gas-phase reaction of Nb((CH₃)₃CN)(N(CH₃)₂)3 with SiH₄ to form the addition product Nb((CH₃)₃CNH)(N(CH₃)₂)3(SiH₃) | ωB97X-D3(BJ) | Hirshfeld charge on the Nb in the product 0.72 e